DFT results

The adsorbed product of the step O-AlEt2* + O3 → O-AlEt(CH2CH2-OOOH)* (earlier: AlEt3 monomer binds at O-H and loses Et as C2H6) on hydroxylated alpha-phase Al₂O₃ (0001) with 15.3 × 10¹⁴ bridging OH groups per cm² (coverage 0.73 per nm²) was studied in r2SCAN on r2SCAN+rVV10 geometries (remark: the product may have lower forms), where its vacuum level (VL) shift due to the adsorbate, referenced to the adsorbate-free surface equals 0.76 eV.